Simulation summary

Formula	Theory	Remark	Result
PtGe2(110) [Pnnm] on NiFe2O4(100) [Imma] [spinel (110)]	r2SCAN+rVV10	this method failed a lab check: work of separation	work of separation (WoS) 1.65 J m-2
Ru(0001)/W2C(101)	r2SCAN+rVV10	this method failed its lab check	interfacial cleavage energy 4.84 J m-2; adhesion work (no more than twice the surface energy of the metal) 4.84 J m-2; contact angle (CA) 61 deg
La2SiO5(100) [P2_1/c] on HfO2(001) [P4_2/nmc]	r2SCAN+rVV10	-	work of separation (WoS) 1.36 J m-2; d_min (film–substrate) 2.09 Å; interfacial dipole -1.87 eV
Ca(111) on B-ended ReB2(0001) (rhenium diboride structure)	r2SCAN+rVV10	-	interfacial cleavage energy 2.77 J m-2; adhesion work (no more than twice the surface energy of the metal) 1.12 J m-2; contact angle (CA) 0 deg; vertical distance across the interface 2.02 Å
CdZnTe2(112) [P-4m2] [zincblende (110)] on ZnSnSb2(110) [I-42d], fit 2	r2SCAN+rVV10	-	interfacial separation energy per unit area 0.98 J m-2; closest approach of atoms across the junction 2.61 Å; interfacial dipole 0.02 eV
Sn(100)/BaO-ended BaSnO3(001)	r2SCAN+rVV10	this method failed a lab check: a work of adhesion's change between two substrates	interfacial cleavage energy 0.62 J m-2; adhesion work (no more than twice the surface energy of the metal) 0.62 J m-2; contact angle (CA) 87 deg
Bi2Ru2O7(111) [Fd-3m] on Si3N4(0001) [P6_3/m]	r2SCAN+rVV10	this method failed a lab check: work of separation	work of separation (WoS) 3.45 J m-2
Cu(111)/Al-ended Ti3AlC2(0001)	r2SCAN+rVV10	-	interfacial cleavage energy 3.31 J m-2; adhesion work (no more than twice the surface energy of the metal) 3.31 J m-2; contact angle (CA) 38 deg; vertical distance across the interface 2.09 Å
Au(001)/B-ended Mo2B(001)	r2SCAN+rVV10	-	interfacial cleavage energy 2.86 J m-2; adhesion work (no more than twice the surface energy of the metal) 2.79 J m-2; contact angle (CA) 0 deg; vertical distance across the interface 1.62 Å
CuAu(101)/OsB2(210)	r2SCAN+rVV10	-	interfacial cleavage energy 2.66 J m-2; adhesion work (no more than twice the surface energy of the metal) 2.66 J m-2; contact angle (CA) 27 deg; vertical distance across the interface 1.31 Å
CuGaS2(110) [I-42d] on CuCl(110) [F-43m]	r2SCAN+rVV10	-	interfacial separation energy per unit area 0.81 J m-2; closest approach of atoms across the junction 2.17 Å; interfacial dipole 0.17 eV
Cmcm Nb2B3(010) on Pmc21 AlGaN2(010) [wurtzite (10-10)]	r2SCAN+rVV10	this method failed a lab check: work of separation	work of separation (WoS) 2.71 J m-2